DFT results

With PBEsol, we obtain for Na2SnAs2 (P-3m1) a ΔE<sub>f</sub> of -0.13 eV atom⁻¹.
With LDA (VWN), we obtain for AlB<sub>2</sub>P<sub>3</sub> (P3m1) (at p = 12 GPa) a computed E<sub>gap</sub> of 0.00 eV.
Calculations on α-Ti (P6<sub>3</sub>/mmc) (biaxially strained by -1.2% in the (10-10) plane) with HISS yield a lowest q = 0 optical phonon frequency ν<sub>opt</sub> (minus sign if imaginary) of -28.24 1/cm.
With PET-OMat-S (machine-learned potential), we obtain for LiMg2NS (P4/mmm) a ΔE<sub>f</sub> of -0.99 eV atom⁻¹.
Calculations on ZnTa<sub>2</sub>O<sub>6</sub> (Imm2) with GAM yield an effective mass of electrons of 0.79 m_0.
With GAM, we obtain for Na<sub>3</sub>Li<sub>2</sub>InO<sub>4</sub> (C2) an effective mass of electrons of 0.40 m_0.
With DD-RSH-CAM, we obtain for rocksalt CaSe (+1.5% uniaxial strain parallel to [111]) a computed smallest direct gap of 4.524 eV. Experimentally, unstrained CaSe (NaCl type, Fm-3m) has a smallest direct gap of 4.9 eV (single crystal, 2 K, direct gap at X point).
Calculations on Ca<sub>2</sub>PCl (R-3m) with PBEsol yield a ΔE<sub>f</sub> of -1.70 eV atom⁻¹.
Calculations on Sc3ZrSn2 (P-4m2) with PET-MAD-S 1.6 (machine-learned potential) yield a bulk modulus B of 71 GPa.
With MS-B86bl, we obtain for PdSn2 (Fm-3m) a computed E<sub>gap</sub> of 0.00 eV. Experimentally, PdSn2 (phase not stated) has a band gap of 0 eV (a metal, no gap).
Calculations on In<sub>3</sub>Al<sub>2</sub>P<sub>4</sub>Sb (R3m) (+4.5% biaxial strain in (0001), no Poisson relaxation) with GFN1-xTB (tight binding) yield a ΔE vs. the undeformed cell of 40.49 meV per atom and a ⟨σ<sub>∥</sub>⟩ (tension positive) of 5.283 GPa.
With rVV10, we obtain for VWS3Se (P3m1) a magnetic moment per atom of 0.15 Bohr magnetons per atom.
With HSE06, we obtain for LiCdAlS3 (Cm) a cell volume per atom of 21.5 A^3/atom.
With HISS, we obtain for NiAs-type ScTe (-1% uniaxial strain parallel to [1-100]) a computed E<sub>gap</sub> of 0.00 eV.
Calculations on LiCuGa<sub>2</sub>O<sub>4</sub> (P-6m2) with HSE06 yield a cell volume per atom of 10.8 A^3/atom.
With r2SCAN, we obtain for Sr<sub>2</sub>Ni<sub>2</sub>Ru<sub>2</sub>Si<sub>3</sub>Ge (C2) a cell volume per atom of 17.8 A^3/atom.